[optB86b-vdW on r²SCAN geometries] C1 Hf1 in Fm-3m, vacancy-mediated migration of W, substitutional on the Hf site, paired with V_Hf (remark: not checked against measurements; a lower path may be missing; activation energies built on it missed their lab check): migration barrier (in all three dimensions) = 6.03 eV, top of the highest hop in which the guest moves (above the lowest guest-vacancy pair) = 6.03 eV
[rev-vdW-DF2] an adlayer of atomic N on Al/Cu-terminated θ-CuAl2(101), 1.41 nm² cell (remark: the surface itself rearranges; at best metastable in rev-vdW-DF2; lies above a mixture of thinner and denser layers in rev-vdW-DF2): work function (2.1 per nm²) = 4.49 eV, mean Bader charge per adsorbate (2.1 per nm²) = -2.37 e